First-principles data

1. SrCa3AgPd3 [Pmm2]: DFT-PBEsol heat of formation -0.5 eV atom⁻¹